According to HISS, V_O–2H complex near the interface of a-HfO2 on a-SiO2 (2.7 Å into the amorphous HfO2 from interface 1) (remark: one site in one model; the glass itself may hold the carrier; the same calculation in HSE06 missed its lab check) has an E(0/-2) − EV, with EV of amorphous HfO2 of 5.55 eV.

At the TASK level, H_i near the a-HfO2/a-Al2O3 interface (1.1 Å into the amorphous Al2O3 from interface 1, bonded to 1 O at charge +1, bonded to 1 Al + 1 Hf at charge -1) (remark: one site in one model; its depth differs with its charge; the same calculation in HSE06 missed its lab check) shows an E(+1/-1) − EV, with EV of amorphous HfO2 of 3.15 eV.